HSE12 run on Al₂MnGe (001) (space group Cmcm, #63), 11.8 Å thick finished: calculated energy gap = 0.00 eV
r2SCAN run on Rh₂MoTi₃ (110) (space group P4/mmm, #123), 8.8 Å thick finished: work function Φ = 4.32 eV